Computed values

| Formula | System | Method | Remark | Distance from the projectile to its nearest atom (at 27.5 fs) [Å] | Distance from the projectile to its nearest atom (at 32.3 fs) [Å] | Distance from the projectile to its nearest atom (at 53.1 fs) [Å] | Distance from the projectile to its nearest atom (at 222 fs) [Å] | Distance from the projectile to its nearest atom (at 384 fs) [Å] | Distance from the projectile to its nearest atom (at 555 fs) [Å] |
|---|---|---|---|---|---|---|---|---|---|
| Si(100)-(2×1), with one Br on each dimer atom | one impact of a neutral 50 eV Ar atom, incident at 30° from the normal, on a line that passes 1.73 Å from Br 2.1 Å above the top and 1.54 Å from Si 1.2 Å below the top, slab at 0 K, depths below the host's highest atom, negative above it | r²SCAN molecular dynamics | one trajectory, not a mean | 2.02 | 2.40 | 1.43 | 2.88 | 2.81 | 2.68 |